r²SCAN+rVV10 gives a self-trapped electron in chalcostibite CuSbS2 [Pnma] (remark: no self-trapped carrier was found) a self-trapping energy of 0.00 eV. DFT-r2SCAN gives hole self-trapping in KNa2YSi6O15 [Imma, No. 74] a self-trapping energy of 1.08 eV, an E_t − E_v of 2.73 eV, an energy cost of the lattice distortion of 1.65 eV and a migration barrier of 0.48 eV. DFT-r2SCAN predicts that an electron trapped by its own lattice distortion in CaTi2O4-type magnesium aluminum oxide (remark: no self-trapped carrier was found) has a self-trapping energy of 0.00 eV. DFT-r2SCAN predicts that an electron trapped by its own lattice distortion in CsNbB2O6 [Pmn2_1, No. 31] has a self-trapping energy of 0.27 eV, a trap level below the conduction band edge of 1.31 eV and an energy cost of the lattice distortion of 1.04 eV. DFT-r2SCAN predicts that an electron trapped by its own lattice distortion in Sr2Ge3O8 [C2/m, No. 12] has a self-trapping energy of 0.04 eV, a trap level below the conduction band edge of 1.83 eV and an energy cost of the lattice distortion of 1.79 eV. DFT-r2SCAN gives a self-trapped hole in WO3 [P-421m] (remark: The perfect crystal gains by a distortion that a defect or a carrier set off in another calculation, so it is probably unstable at 0 K, and these numbers are for the undistorted form) a self-trapping energy of 0.19 eV, an E_t − E_v of 0.61 eV and an energy cost of the lattice distortion of 0.42 eV. DFT-r2SCAN gives a self-trapped hole in Si(CN2)2 [Pn-3m] (remark: The perfect crystal gains by a distortion that a defect or a carrier set off in another calculation, so it is probably unstable at 0 K, and these numbers are for the undistorted form) a self-trapping energy of 0.19 eV, an E_t − E_v of 0.67 eV and an energy cost of the lattice distortion of 0.48 eV. DFT-r2SCAN gives hole self-trapping in Ba2MgC6O6N6 [R-3, No. 148] a self-trapping energy of 0.55 eV, an E_t − E_v of 1.52 eV, an energy cost of the lattice distortion of 0.97 eV and a migration barrier of 0.06 eV. DFT-r2SCAN gives hole self-trapping in CaSeO4 (calcium selenate) [I4_1/a, No. 88] a self-trapping energy of 0.82 eV, an E_t − E_v of 2.22 eV and an energy cost of the lattice distortion of 1.40 eV. r²SCAN+rVV10 predicts that an electron trapped by its own lattice distortion in wurtzite cadmium selenide [P6_3mc, No. 186] (remark: no self-trapped carrier was found) has a self-trapping energy of 0.00 eV. r²SCAN+rVV10 gives an electron trapped by its own lattice distortion in AgZnGaTe3 [Cm, No. 8] (remark: no self-trapped carrier was found) a self-trapping energy of 0.00 eV. r²SCAN+rVV10 predicts that an electron trapped by its own lattice distortion in leiteite (zinc metaarsenite) has a self-trapping energy of 0.51 eV, a trap level below the conduction band edge of 1.89 eV, an energy cost of the lattice distortion of 1.38 eV and a migration barrier of 0.17 eV. r²SCAN+rVV10 predicts that a self-trapped hole in HgGa4As4Se [R3m] (remark: no self-trapped carrier was found) has a self-trapping energy of 0.00 eV. DFT-r2SCAN predicts that hole self-trapping in CdBe2Se3 [Fdd2, No. 43] (remark: no self-trapped carrier was found) has a self-trapping energy of 0.00 eV. DFT-r2SCAN predicts that an electron trapped by its own lattice distortion in K2LiGaF6 [Fm-3m, No. 225] has a self-trapping energy of 1.52 eV, a trap level below the conduction band edge of 4.26 eV and an energy cost of the lattice distortion of 2.74 eV. r²SCAN+rVV10 predicts that hole self-trapping in La2MgZnTe5 [Cmc2_1, No. 36] (remark: no self-trapped carrier was found) has a self-trapping energy of 0.00 eV. DFT-r2SCAN predicts that hole self-trapping in CuHg2GaS4 [I-4, No. 82] (remark: no self-trapped carrier was found) has a self-trapping energy of 0.00 eV. r²SCAN+rVV10 predicts that an electron trapped by its own lattice distortion in stannite-type Cu2CdSnTe4 (remark: no self-trapped carrier was found) has a self-trapping energy of 0.00 eV. DFT-r2SCAN predicts that hole self-trapping in CaAl2SiO6 [Cc, No. 9] has a self-trapping energy of 1.09 eV, an E_t − E_v of 2.46 eV, an energy cost of the lattice distortion of 1.37 eV and a migration barrier of 0.36 eV. DFT-r2SCAN gives hole self-trapping in half-Heusler DyPtSb (remark: no self-trapped carrier was found) a self-trapping energy of 0.00 eV. r²SCAN+rVV10 gives a self-trapped electron in Ba2ZnSb2 [Ibam] (remark: no self-trapped carrier was found) a self-trapping energy of 0.00 eV. DFT-r2SCAN predicts that an electron trapped by its own lattice distortion in Tb3CuSiSe7 [P6_3, No. 173] (remark: no self-trapped carrier was found) has a self-trapping energy of 0.00 eV. r²SCAN+rVV10 gives an electron trapped by its own lattice distortion in Ge3Sb2O9 [P6_3/m, No. 176] a self-trapping energy of 0.39 eV, a trap level below the conduction band edge of 2.48 eV, an energy cost of the lattice distortion of 2.09 eV and a migration barrier of 0.39 eV. DFT-r2SCAN predicts that hole self-trapping in ZnSnAsP [I2_12_12_1, No. 24] (remark: no self-trapped carrier was found) has a self-trapping energy of 0.00 eV. DFT-r2SCAN predicts that a self-trapped electron in LaAs2 [Cc] (remark: no self-trapped carrier was found) has a self-trapping energy of 0.00 eV. DFT-r2SCAN predicts that an electron trapped by its own lattice distortion in AgCu2PSe4 [I-42m, No. 121] (remark: no self-trapped carrier was found) has a self-trapping energy of 0.00 eV. DFT-r2SCAN predicts that an electron trapped by its own lattice distortion in SrNb2O4 [Pbcm, No. 57] (remark: no self-trapped carrier was found) has a self-trapping energy of 0.00 eV. r²SCAN+rVV10 predicts that an electron trapped by its own lattice distortion in BaB2Se4 [Cc, No. 9] has a self-trapping energy of 0.01 eV, a trap level below the conduction band edge of 0.63 eV, an energy cost of the lattice distortion of 0.62 eV and a migration barrier of 0.01 eV. DFT-r2SCAN gives hole self-trapping in ordered Mg0.125Cd0.875O [P3m1, No. 156] (remark: no self-trapped carrier was found) a self-trapping energy of 0.00 eV. DFT-r2SCAN gives an electron trapped by its own lattice distortion in ordered MgSe0.8S0.2 [Immm, No. 71] (remark: no self-trapped carrier was found) a self-trapping energy of 0.00 eV. DFT-r2SCAN predicts that an electron trapped by its own lattice distortion in PdSe (palladium(II) selenide) [P4_2/mbc, No. 135] (remark: no self-trapped carrier was found) has a self-trapping energy of 0.00 eV. DFT-r2SCAN gives a self-trapped electron in RbC4N5 [P21/c] (remark: the carrier may be free) a self-trapping energy of 0.40 eV, a trap level below the conduction band edge of 0.99 eV, an energy cost of the lattice distortion of 0.59 eV and a migration barrier of 0.10 eV.